Computed values

Q: What does r2SCAN give for an In atom (bonded to 5 O; to 6 O without the defect; 2.75 Å from the defect) at interstitial H (charge -1; as a hydroxyl; nearest metals Ga at 2.4 Å, Ga at 2.4 Å, In at 2.6 Å, In at 2.7 Å and In at 2.9 Å) in amorphous InGaZnO4 (cooled at 3 K/ps) (remark: not checked against measurements; a learned potential made the glass; metals trap two of the electrons, and in HSE06 such forms are almost never as stable as charge +1; without the cell's charged background, about 0.2 eV higher per unit of positive charge; with the core hole its sign may differ)?
A: The In 1s binding energy shift in the initial-state approximation, relative to the In mean in the pristine film is -0.05 eV and the initial-state contribution to the In 1s binding energy shift, referenced to the same atom with no defect present is 0.14 eV.

Q: What does ωB97M-V//ωB97X-D3(BJ) give for Br-atom loss on electron ionization of gaseous SnCl2Br (products: SnCl2⁺ + Br + 2 e⁻) (remark: not checked against measurements)?
A: The minimum energy thermochemically required for the reaction at 0 K is 11.21 eV.

Task: estimate the rev-vdW-DF2 result for the reaction of gaseous NbF5 with 13/2 Si2H6(g) to give solid NbSi2, 5/4 SiF4(g) and 39/4 SiH4(g) (remark: this method missed its lab check, putting depositions too far uphill).
Answer: ZPE-uncorrected reaction energy (electronic energies only) -4.48 eV, Δ_rG at 200 °C, p_i = 1 bar for every gas -5.86 eV, Δ_rG at 300 °C, p_i = 1 bar for every gas -6.11 eV and Δ_rG at 400 °C, p_i = 1 bar for every gas -6.35 eV

Q: What does r²SCAN+rVV10 give for Ti on the Zn site at the 180° domain boundary on the (21-30) plane in wurtzite ZnO (IDB* with kinks 2.5 u.c. apart, migration step = shift of the existing kinks, q = +2, A_wall = 89 Å² per defect) (remark: not checked against measurements; uncorrected for its images' field, which can attract the wall)?
A: The energy of attraction between the defect and the domain wall (negative if they repel) is 0.142 eV and the absolute domain-to-domain energy difference of the defect is 0.000 eV.

Task: estimate the r2SCAN result for an O atom (bonded to 1 In and 2 Zn; to 2 In and 2 Zn without the defect; 2.49 Å from the defect) at an O vacancy holding one H (charge -1; as H on metal; the missing O was bonded to 1 Ga and 2 Zn; nearest metals Ga at 1.9 Å, Zn at 2.0 Å, Zn at 2.5 Å, Zn at 3.5 Å and Zn at 3.6 Å) in amorphous oxide with a metal composition of In:Ga:Zn = 1:1:4 (remark: not checked against measurements; a learned potential made the glass; metals trap two of the electrons, and in HSE06 such forms are almost never as stable as charge +1; includes a lasting rearrangement of the glass; without the cell's charged background, about 0.2 eV higher per unit of positive charge; with the core hole its sign may differ).
Answer: O 1s binding energy shift in the initial-state approximation, relative to the O mean in the pristine film 0.12 eV and initial-state contribution to the O 1s binding energy shift, referenced to the same atom with no defect present 0.01 eV

Task: estimate the r²SCAN+rVV10 result for wurtzite Al0.67Sc0.33N with B on 16.7% of the cation sites ((0001) film at -1% biaxial strain, one quasi-random Al24Sc16B8N48 cell).
Answer: cell volume normalized per cation site 21.54 Å^3, axial ratio c/a 1.538, average internal cell parameter u, in units of c 0.4037 and average in-plane normal stress, (σ_1 + σ_2)/2, tension positive -3.0 GPa

Q: What does ωB97M-V//ωB97X-D3(BJ) give for the dissociation of rearranged InOBr⁺ into InO and Br⁺ in the gas phase (remark: not checked against measurements)?
A: The 0 K dissociation energy is 5.70 eV.

Q: What does HSE06 give for a Zn interstitial (Zn(i)) in zinc-blende CdS?
A: The shortest Zn–S bond length, q = +2 is 2.39 angstrom.

Q: What does harmonic transition-state theory on r²SCAN+rVV10//rev-vdW-DF2 give for SiH2N(CH3)2* → SiHN(CH3)2* + H* on the Si-terminated tetragonal MoSi2(112) surface (remark: the same calculation in rev-vdW-DF2 missed its lab check on barriers)?
A: The 200 °C forward rate constant, log10(k/s⁻¹) is 5.9, the 300 °C forward rate constant, log10(k/s⁻¹) is 7.2 and the 400 °C forward rate constant, log10(k/s⁻¹) is 8.1.

Task: estimate the r2SCAN result for hexagonal CSi [P6_3mc] (polytype 4H, balanced biaxial tensile strain parallel to (11-20), thickness free to relax).
Answer: length of the most stretched Si–C bond at 10% biaxial strain 2.089 angstrom, length of the most stretched Si–C bond at 12% biaxial strain 2.139 angstrom, length of the most stretched Si–C bond at 14% biaxial strain 2.190 angstrom, length of the most stretched Si–C bond at 16% biaxial strain 2.244 angstrom, length of the most stretched Si–C bond at 18% biaxial strain 2.297 angstrom and length of the most stretched Si–C bond at 20% biaxial strain 2.349 angstrom

Q: What does HISS give for a Mn dopant on a Hf site (MnHf) in m-HfO2 (μ_tot(q = 0) = 3 μB, μ_tot(q = -1) = 4 μB) (remark: this method missed its lab check)?
A: The ε(0/-) − E_v is 2.10 eV and the E_c − ε(0/-) is 4.47 eV.

Q: What does r²SCAN+rVV10 give for the reaction Ge2H6(g) → GeH3* + GeH3* (dissociative adsorption; GeH3 goes to the Si atom and GeH3 to the Ge atom) at the two atoms of one dimer (bare Si and bare Ge) on otherwise H-terminated Si(001)-(2×1) (2.36 nm² simulation cell) (remark: other bonds change too; the product isn't quite the equation's)?
A: The change in zero-point energy from the separated reactants to the product is -0.02 eV.